{"compound": "NH3* → NH2* + H* step on the (10-15) facet of Ru precovered with 1.2 DMPD per nm²", "system": "1.69 nm² cell, dmpd: 2,4-dimethylpentadienyl", "method": "harmonic transition-state theory on RPBE//rev-vdW-DF2", "log10 k_fwd (s⁻¹) at 200 °C": 2.3, "log10 k_fwd (s⁻¹) at 300 °C": 4.1, "log10 k_fwd (s⁻¹) at 400 °C": 5.3, "log10 of the site-normalized backward rate constant in s⁻¹ at unit coverages, 300 °C": -0.7}
{"compound": "Ta self-diffusion along the Σ5 (210)[001] symmetric tilt grain boundary in bcc Ta", "method": "r2SCAN", "remark": "this method missed its lab check", "vacancy formation energy of Ta [eV]": 0.92, "energy of formation of a Ta self-interstitial [eV]": 0.94}